Computed values

According to r2SCAN shifted to the HSE06 gap, Hg₂AgAsO₄ in Pbam, #55 has a computed excess of the optical onset over the energy gap of 0.80 eV, a threshold energy for direct absorption of 10 per micrometer of 3.46 eV, a direct-transition absorption coefficient α(589 nm) of 0.18 per μm and an ideal PCE at 0.5 μm absorber thickness (direct transitions only) of 10.0 %.
At the r2SCAN shifted to the HSE06 gap level, CuTmS₂ in Pnma, #62 shows a zero-frequency electronic refractive index of 2.57, an ε_inf of 6.62, a 589 nm refractive index of 2.76, a long-wavelength Δn of 0.118, a 589 nm birefringence of 0.173 and a V-number of 9.7.
According to r2SCAN+U, MnCuBi₂O₆ in C2/m, #12 has a computed direct gap Eg^dir of 1.33 eV and a computed band gap with SOC of 1.20 eV.
At the r2SCAN+rVV10 level, C₁₇H₈Br₂O₃ in C2/c, #15 shows an effective mass of electrons of 6.80 mₑ.
At the r2SCAN+SOC level, Co₂Mn₈C in Pmmm, #47 shows a m_orb(Co) for M ∥ a of 0.048 μ_B and a Co orbital moment for magnetization along the b axis of 0.049 μ_B.
At the r²SCAN level, GaCuY in P6₃/mmc, #194 shows a width of the energy range where the principal components of Re ε differ in sign of 0.00 eV and a mean ε2 over 800–2500 nm (interband only, no Drude term) of 27.
At the r²SCAN level, BaAgC₂O₆ in C2/c, #15 shows a C–O nearest-neighbor distance of 1.26 angstrom, an Ag–O nearest-neighbor distance of 2.18 angstrom and a Ba–O nearest-neighbor distance of 2.71 angstrom.
At the r2SCAN+rVV10 level, C₄H₈Br₄STe in P1̄, #2 shows a valence-band hole effective mass at an angle of 10° to c of 0.90 mₑ, an effective hole mass along a direction 14° from the a axis of 2.1 mₑ and a hole effective mass at 6° from the normal to the ac plane of 7.6 mₑ.
According to r2SCAN+rVV10, Ta₂CrSeS₅ in Cm, #8 has a resistivity × MFP, worst axis of 674 ×10⁻¹⁶ Ω m² and a degree of transport spin polarisation of -100 %.
At the r2SCAN+rVV10 level, Y6CTe5 in C2/m shows a computed band gap with SOC of 0.00 eV.
According to r²SCAN, thallium selenate in P2₁2₁2₁, #19 has an elastic constant C11 of 37.9 GPa, an elastic constant C12 of 16.7 GPa, an elastic constant C13 of 21.9 GPa, an elastic constant C22 of 38.3 GPa, an elastic constant C23 of 18.9 GPa and an elastic constant C33 of 36.4 GPa.
According to r2SCAN+rVV10 shifted to the HSE06 gap, AgRb₂PBr₆ in Fm3̄m, #225 has a direct-transition absorption coefficient α(589 nm) of 0.00 per μm and an ideal PCE at 0.5 μm absorber thickness (direct transitions only) of 5.3 %.